Computed values

Crystal	Space group	System	Functional	Remark	Work function [eV]
TaNi2Ga	Fm-3m	(110) surface, 10.4 Å film	DFT (r2SCAN)	-	4.55
(10-10) Zn2Al7 surface	P-31m, #162	t_film = 12.7 Å	HISS	-	4.16
Pd2AgZn6	P-62m	(10-10) surface, 19.2 Å film	DFT (r2SCAN)	-	4.65
PdNi	-	(11-20) film, ~8 Å thick, outermost Pd replaced by Pt	GAM	-	4.87
Ca2AgN	Cmcm	(001) surface, 9.8 Å film	SG4	-	2.66
V2Ru	-	(0001) film, ~13 Å thick ({111} of the parent cubic lattice), outermost V replaced by Nb	DFT-PBEsol	-	3.52
ordered HfS0.5Se1.5	-	As-for-S substitution in a sheet, 12.5% As doping	DFT (r2SCAN)	doubtful	6.10
MoNi2	-	(001) film, ~11 Å thick, outermost Ni replaced by Si	DFT-PBEsol	-	5.05
(11-20) MgNi4P2 surface	R-3m, #166	t_film = 5.6 Å	DFT (r2SCAN)	-	4.63
Co4NiCu2	R-3m	(11-20) surface, 4.9 Å film	DFT-PBEsol	-	4.53
(0001) Ti3In2 surface	R-3m, #166	t_film = 4.9 Å	hybrid DFT (HSE06)	doubtful	4.32
HfPd2Cu	-	(100) film, thickness ≈ 8 Å, indexed as {110} in the underlying tetragonal cell, Ni substituted for the outermost Cu	hybrid DFT (HSE06)	-	4.16